{"formula": "Hf3ZrO8", "sg": "Pmm2", "case": "V substituting for Hf (site 1 of 2), 1 in 6", "xc": "DFT (PBE)", "remark": "doubtful", "total magnetization of the cell [μB]": 1}
{"formula": "hafnium titanium vanadium oxide (HfTi2VO8)", "sg": "P2", "case": "substitutional lanthanum on the hafnium site, 1 in 4", "xc": "DFT (PBEsol)", "total magnetization of the cell [μB]": 3, "largest on-site spin moment [μB]": 0.641}
{"formula": "Si5P6O25", "sg": "R-3", "case": "neutral Si vacancy (site 3 of 3), 36-atom cell", "xc": "RPBE", "total magnetization of the cell [μB]": 4, "largest on-site spin moment [μB]": 0.686}
{"formula": "SnSiO4", "sg": "P-421m", "case": "neutral Sn vacancy, 24-atom cell", "xc": "PBEsol+D3(BJ)", "remark": "doubtful: the moment doesn't fit the electron count, so bands are partly filled on this k-mesh", "total magnetization of the cell [μB]": 3.861, "largest on-site spin moment [μB]": 0.332}
{"formula": "Mn2PtNi5 intermetallic", "sg": "P4/mmm", "case": "neutral platinum-site vacancy, 32-atom cell", "xc": "DFT (PBEsol)", "total magnetization of the cell [μB]": 36.57, "largest on-site spin moment [μB]": 3.190}
{"formula": "magnesium zinc oxide (Mg2ZnO3)", "sg": "P-3m1", "case": "substitutional gold on the zinc site, 1 in 4", "xc": "DFT (PBE)", "total magnetization of the cell [μB]": 1, "largest on-site spin moment [μB]": 0.504}
{"formula": "LiSbSe2", "sg": "P21/m", "case": "substitutional germanium on the antimony site, 25% Ge", "xc": "DFT (PBE)", "remark": "doubtful: the moment doesn't fit the electron count, so bands are partly filled on this k-mesh", "total magnetization of the cell [μB]": 0.641, "largest on-site spin moment [μB]": 0.052}
{"formula": "PtSnS2Se2", "sg": "P3m1", "case": "substitutional aluminum on the tin site, 1 in 4", "xc": "r²SCAN+D3(BJ)", "remark": "doubtful", "total magnetization of the cell [μB]": 0.225, "largest on-site spin moment [μB]": 0.019}